rVV10 gives Ge2H7NS in Cc a ΔE_f of -0.1 eV/atom.